Computed values

With HSE06 ΔSCF on r2SCAN+rVV10 geometries, we obtain for a surface C atom (bonded to 3 H, and to C of the adsorbate; 1.2 Å above the adsorbate-free surface's top heavy atom) beside reacted benzaldehyde (turned into C8H9O (with CH3 from the slab, on Si)) on TMS-silylated amorphous SiO$_2$ with 2.1 O-SiMe3 and 2.1 OH per nm² (coverage 0.69 per nm²) (remark: its lab check passed, but had no case like this; one small patch, and a learned potential made the glass; the surface is metastable, as it has a lower form; other products may be lower) a core-level C 1s binding energy (from the vacuum level of the adsorbate-free surface, calibrated to one measured line) of 289.78 eV.
Calculations on a C atom (bonded to 3 H and C) of intact adsorbed EtOH on amorphous HfO$_2$ surface at a coverage of 6.7 F atoms per nm² (coverage 0.84 per nm²) with HSE06 ΔSCF on r2SCAN+rVV10 geometries (remark: its lab check passed, but had no case like this; one small patch, and a learned potential made the glass; the surface is metastable, as it has a lower form; a bond of the surface opens) yield a core-level C 1s binding energy (from the vacuum level of the adsorbate-free surface, calibrated to one measured line) of 290.88 eV.
With HSE06 ΔSCF on r2SCAN+rVV10 geometries, we obtain for a C atom (bonded to 2 H and 2 C; C-C 1.53 to 1.54 Å) of intact adsorbed BuPO3H2 on amorphous Al$_2$O$_3$ with 7.2 OH groups/nm² (coverage 0.45 per nm²) (remark: its lab check passed, but had no case like this; one small patch, and a learned potential made the glass; the surface is metastable, as it has a lower form) a core-level C 1s binding energy (from the vacuum level of the adsorbate-free surface, calibrated to one measured line) of 290.61 eV.